Calculated properties

Calculations on Na2AgSb in Cmcm with derived from G0W0 from r2SCAN (with r2SCAN's spin-orbit coupling added) yield a calculated G0W0+SOC band-gap mismatch relative to a target of 0.8 eV of 0.47 eV.

Calculations on 1T-ZrSe2 in P-3m1 with derived from G0W0 from r2SCAN (with r2SCAN's spin-orbit coupling added) yield a calculated G0W0+SOC band-gap mismatch relative to a target of 0.8 eV of 0.44 eV.